| compound | case | theory | remark | shortest Hf–O bond length [Å] | max. Hf-O bond distance [Å] | r(Hf_surf–O_ads) [Å] |
|---|---|---|---|---|---|---|
| hydroxylated m-HfO2(-111) with terminal and bridging OH coverages of 2.3 and 2.3 nm⁻² | surface Hf atom (bonded to 6 O, and to O of the adsorbate; 1.5 Å below the adsorbate-free surface's top heavy atom) beside the adsorbed product of the step O-H* + O-MoO2Cl* → (O)2MoO2* + HCl (earlier: MoO2Cl2 binds at O-H and loses Cl as HCl), θ = 0.76 nm⁻² | r²SCAN+rVV10 | the product may have lower forms | 2.09 | 2.23 | 2.09 |